Within rVV10, Y2Cl2IBr3 (P1) is found to have a formation enthalpy of -2.22 eV per atom.
Ga4P2AsSb (P-4m2) was studied in PET-OMat-S (machine-learned potential), where its frequency of the lowest Γ-point optical mode (negative values denote imaginary frequencies) equals 56.31 cm^-1, its lattice thermal conductivity at 300 K, averaged over x, y and z equals 18.20 W/m·K, its κL perpendicular to c at 300 K equals 20.64 W/m·K, its c-axis lattice thermal conductivity at 300 K equals 13.32 W/m·K and its mean phonon thermal conductivity κph at 300 K, excluding phonon-isotope scattering equals 18.57 W/m·K.
Within DFT (PBEsol), NiAs-type PtSn (No. 194) ((0001) biaxial strain, ε = -1.5%) is found to have a N(E) within ~0.2 eV of EF of 0.362 states/eV per atom, a mean Fermi velocity ⟨vF⟩ of 9.649 10⁵ m/s, an elastic strain energy of 7.774 meV/atom and a direction-averaged in-plane stress σip (positive for tension) of -4.224 GPa.
Within HSE03, Ti2TaPd3Ge3 (Amm2) is found to have a V/N of 15.5 Å3/atom.
Within MACE-MPA-0 (machine-learned potential), La2CdSi (No. 47) (remark: doubtful: it relaxed to a cell whose proportions differ from the given one's by over 8%) is found to have an elastic tensor component C44 of 21.71 GPa, a Voigt-Reuss-Hill Poisson ratio ν_VRH of 0.347, a longitudinal wave velocity of the polycrystalline aggregate of 3.500 km/s, a polycrystalline transverse sound velocity of 1.693 km/s and a ΘD (elastic) of 186.8 K.
ordered AlP0.75As0.25 (No. 25) was studied in DFT (PBEsol), where its polycrystalline transverse sound velocity equals 4.025 km/s and its ΘD (elastic) equals 483.5 K.
Within DFT (PBEsol), Ca5STe4 (I-4m2) is found to have a calculated smallest direct gap of 2.615 eV.
Within HSE06+D3(BJ), TiPt2Se5Te (No. 8) is found to have a calculated band gap of 0.55 eV.